Simulation summary

- clean Si(100)-p(2×2) with buckled dimers, In atom (bonded to 2 Si of the surface) of reacted InCl3 (split into In (on Si) and 3 × Cl (on Si)), coverage = 0.85/nm2: r²SCAN ΔSCF on r²SCAN+rVV10 geometries (remark: not checked against measurements; other products may be lower; less sure, as electrons probably drifted into a level that the hole pulls down) In 3d5/2 CLS relative to In coordinated to 3 Cl in an isolated InCl3 molecule -3.48 eV, final-state term of ΔBE(In 3d5/2) vs. gas-phase InCl3 (reference In bonded to 3 Cl) -2.81 eV
- SiMe3(NHSiMe3) adsorbed on bare Cu(111), molecular adsorption, coverage 0.67 nm⁻²: r²SCAN+rVV10 (remark: this method missed its lab check) ΔE_ads (negative means binding) -0.78 eV
- amorphous InGaZnO4 of low density (4.75 g/cm³), O atom (bonded to 2 In, 1 Ga and 1 Zn; 2.77 Å from the defect) at an O vacancy (charge +2; the missing O was bonded to 1 In, 1 Ga and 2 Zn; nearest metals Zn at 2.0 Å, Ga at 2.1 Å, Zn at 2.1 Å, In at 2.9 Å and Zn at 3.1 Å): r2SCAN (remark: not checked against measurements; a learned potential made the glass; without the cell's charged background, about 0.2 eV higher per unit of positive charge; with the core hole its sign may differ) initial-state O 1s core-level binding energy shift relative to the O average in the defect-free film 0.17 eV, initial-state O 1s core-level binding energy shift relative to the same atom in the defect-free structure 0.24 eV
- surface reaction CH2CH* + O* ⟶ CH2C* + OH* on the Ru(10-11) slab: harmonic transition-state theory on r²SCAN+rVV10//rev-vdW-DF2 (remark: the same calculation in rev-vdW-DF2 missed its lab check on barriers) log10(kf/s⁻¹) at 200 °C, per site at unit coverages 2.0, log10(kf/s⁻¹) at 300 °C, per site at unit coverages 4.1, log10(kf/s⁻¹) at 400 °C, per site at unit coverages 5.5, log10 kb (s⁻¹ per site, unit coverages) at 300 °C 2.8